Computed values

* Ga6Al2N5P3 (Pm), neutral Ga vacancy (site 2 of 6), 32-atom cell: DFT (r2SCAN) mean outward NN displacement Δr around the defect 0.261 Å, largest host-atom relaxation distance 0.323 Å
* AgSbS2 (P2/c, #13), (001) surface, 10.8 Å thick film: DFT (PBEsol) surface energy per unit area 0.26 J m⁻²
* CuRhF6 (R-3), Al substituting for Rh, 1 in 4: TASK total spin moment per cell 8 μ_B, max. atomic spin moment ms 0.980 μ_B
* Ca2ScRh7P3 (I-4m2, #119), V_Rh^{×} defect (site 2 of 4), calculated in a cell of 26 atoms: DFT (PBEsol) mean density of states in a window of roughly ±0.4 eV centred on EF 0.617 states/eV per atom